According to DFT-r2SCAN, Ca2Mg5Pt3 (Cmc2_1, orthorhombic) has a mean Bader charge (Ca) of 1.36 e, a mean Bader charge (Mg) of 1.36 e and a mean Bader charge (Pt) of -3.18 e.

At the r²SCAN+rVV10 level, CsSnAs (C2/m, monoclinic) shows a mean Bader charge (Cs) of 0.70 e, a mean Bader charge (Sn) of 0.35 e and a mean Bader charge (As) of -1.05 e.

According to r²SCAN+U, Ba7Ca2Mn3Cr2O20 (C2/m, monoclinic) has a mean Bader charge (Ba) of 1.60 e, a mean Bader charge (Ca) of 1.55 e, a mean Bader charge (Mn) of 1.95 e, a mean Bader charge (Cr) of 2.07 e and a mean Bader charge (O) of -1.22 e.

According to DFT-r2SCAN, SrZnPF (P4/nmm) has a mean Bader charge (Sr) of 1.62 e, a mean Bader charge (Zn) of 0.60 e, a mean Bader charge (P) of -1.35 e and a mean Bader charge (F) of -0.86 e.

At the DFT-r2SCAN level, AgRhTeO6 (P-31c, trigonal) shows a mean Bader charge (Ag) of 1.06 e, a mean Bader charge (Rh) of 1.70 e, a mean Bader charge (Te) of 3.30 e and a mean Bader charge (O) of -1.01 e.

According to DFT-r2SCAN, Y2TiIr4Si3 (P-4m2, tetragonal) has a mean Bader charge (Y) of 1.80 e, a mean Bader charge (Ti) of 1.41 e, a mean Bader charge (Ir) of -1.87 e and a mean Bader charge (Si) of 0.81 e.

At the r²SCAN+rVV10 level, SrGe2Br6 (P2_1/c, monoclinic) shows a mean Bader charge (Sr) of 1.59 e, a mean Bader charge (Ge) of 1.01 e and a mean Bader charge (Br) of -0.60 e.

At the DFT-r2SCAN level, CaAg4Au4 (I4/mmm, tetragonal) shows a mean Bader charge (Ca) of 1.40 e, a mean Bader charge (Ag) of 0.10 e and a mean Bader charge (Au) of -0.45 e.

According to r²SCAN+rVV10, NaAcOBr2 (P4/nmm) has a mean Bader charge (Na) of 0.87 e, a mean Bader charge (Ac) of 2.23 e, a mean Bader charge (O) of -1.44 e and a mean Bader charge (Br) of -0.83 e.

According to DFT-r2SCAN, Sc2InAl (I4/mmm, tetragonal) has a mean Bader charge (Sc) of 1.26 e, a mean Bader charge (In) of -1.49 e and a mean Bader charge (Al) of -1.02 e.

According to DFT-r2SCAN, FeAl3 (iron trialuminide) (P4_2/mnm, tetragonal) has a mean Bader charge (Fe) of -4.73 e and a mean Bader charge (Al) of 1.58 e.

According to DFT-r2SCAN, CaAlAtO6 (P-31c) has a mean Bader charge (Ca) of 1.68 e, a mean Bader charge (Al) of 2.59 e, a mean Bader charge (At) of 3.32 e and a mean Bader charge (O) of -1.27 e.

At the DFT-r2SCAN level, Gd4Co3Ga16 (P4/mmm) shows a mean Bader charge (Gd) of 1.36 e, a mean Bader charge (Co) of -0.53 e and a mean Bader charge (Ga) of -0.24 e.

According to DFT-r2SCAN, Au3Sb2 (R-3m) has a mean Bader charge (Au) of -0.42 e and a mean Bader charge (Sb) of 0.63 e.

At the DFT-r2SCAN level, Ca3Pd2 (R-3) shows a mean Bader charge (Ca) of 1.27 e and a mean Bader charge (Pd) of -1.90 e.

At the DFT-r2SCAN level, Mg6ZnIn2 (P-62m, hexagonal) shows a mean Bader charge (Mg) of 1.41 e, a mean Bader charge (Zn) of -3.28 e and a mean Bader charge (In) of -2.58 e.

At the DFT-r2SCAN level, Mg2Au3Al2 (C2/m, monoclinic) shows a mean Bader charge (Mg) of 1.61 e, a mean Bader charge (Au) of -2.21 e and a mean Bader charge (Al) of 1.71 e.

According to DFT-r2SCAN, Ti4MoGe3 (I4/mcm, tetragonal) has a mean Bader charge (Ti) of 1.15 e, a mean Bader charge (Mo) of -0.08 e and a mean Bader charge (Ge) of -1.51 e.

At the DFT-r2SCAN level, SrAu8Bi3 (R3m, rhombohedral) shows a mean Bader charge (Sr) of 1.46 e, a mean Bader charge (Au) of -0.33 e and a mean Bader charge (Bi) of 0.41 e.

According to r²SCAN+rVV10, RbKIn2Br4 (P2/m, monoclinic) has a mean Bader charge (Rb) of 0.83 e, a mean Bader charge (K) of 0.84 e, a mean Bader charge (In) of 0.72 e and a mean Bader charge (Br) of -0.78 e.

At the DFT-r2SCAN level, NiPd4 (I4/mmm, tetragonal) shows a mean Bader charge (Ni) of 0.35 e and a mean Bader charge (Pd) of -0.09 e.

At the DFT-r2SCAN level, MgPdSn (P-62m, hexagonal) shows a mean Bader charge (Mg) of 1.60 e, a mean Bader charge (Pd) of -1.34 e and a mean Bader charge (Sn) of -0.26 e.

At the DFT-r2SCAN level, La2Pd8B (Amm2, orthorhombic) shows a mean Bader charge (La) of 1.66 e, a mean Bader charge (Pd) of -0.44 e and a mean Bader charge (B) of 0.17 e.

At the DFT-r2SCAN level, LaSF (lanthanum fluorosulfide) (P-6m2, hexagonal) shows a mean Bader charge (La) of 2.11 e, a mean Bader charge (S) of -1.30 e and a mean Bader charge (F) of -0.81 e.

At the DFT-r2SCAN level, ZrTi2Ni2Pd2As4 (Pm, monoclinic) shows a mean Bader charge (Zr) of 1.70 e, a mean Bader charge (Ti) of 1.45 e, a mean Bader charge (Ni) of -0.19 e, a mean Bader charge (Pd) of -0.48 e and a mean Bader charge (As) of -0.82 e.

According to r²SCAN+rVV10, CsLaZn2Br8 (R-3, rhombohedral) has a mean Bader charge (Cs) of 0.87 e, a mean Bader charge (La) of 2.04 e, a mean Bader charge (Zn) of 1.03 e and a mean Bader charge (Br) of -0.62 e.

According to r²SCAN+U, BaYZn3CoO7 (Cmc2_1, orthorhombic) has a mean Bader charge (Ba) of 1.61 e, a mean Bader charge (Y) of 2.25 e, a mean Bader charge (Zn) of 1.26 e, a mean Bader charge (Co) of 1.60 e and a mean Bader charge (O) of -1.32 e.

At the DFT-r2SCAN level, CuAu6Zn2 (P4_2/mnm, tetragonal) shows a mean Bader charge (Cu) of 0.37 e, a mean Bader charge (Au) of -0.29 e and a mean Bader charge (Zn) of 0.70 e.

According to DFT-r2SCAN, Ni3S8 (R-3, rhombohedral) has a mean Bader charge (Ni) of 0.77 e and a mean Bader charge (S) of -0.29 e.

At the r²SCAN+U+rVV10 level, Cs2LiCu2Br6 (C2/m, monoclinic) shows a mean Bader charge (Cs) of 0.86 e, a mean Bader charge (Li) of 0.91 e, a mean Bader charge (Cu) of 0.62 e and a mean Bader charge (Br) of -0.64 e.

According to DFT-r2SCAN, Mg2RuIr5B2 (P4/mbm, tetragonal) has a mean Bader charge (Mg) of 1.66 e, a mean Bader charge (Ru) of 0.22 e, a mean Bader charge (Ir) of -0.77 e and a mean Bader charge (B) of 0.14 e.

According to DFT-r2SCAN, ZrAgSn (Pnma, orthorhombic) has a mean Bader charge (Zr) of 1.28 e, a mean Bader charge (Ag) of -0.66 e and a mean Bader charge (Sn) of -0.62 e.